crystal  symmetry  case  theory  remark  result
WMo3ReS10  #8  -  HSE06+D3(BJ)  doubtful: it includes the strain energy of another functional's geometry  formation energy per atom -0.91 eV per atom
Ti2C  #141  Ga incorporated on the Ti sublattice, 1 out of 16  DFT-LDA  -  electronic DOS in a window of about ±0.4 eV centered on the Fermi energy 0.606 states/eV per atom
Y3CoTe  #11  (1 1 0) facet, 10.4 Å thick film  r²SCAN  -  electronic DOS in a window of about ±0.2 eV centered on the Fermi energy 0.912 states/eV per atom
Ni4Cu3  #139  (1 0 0) facet, 3.7 Å thick film  GGA-PBEsol  -  net spin moment 0.35 Bohr magnetons per atom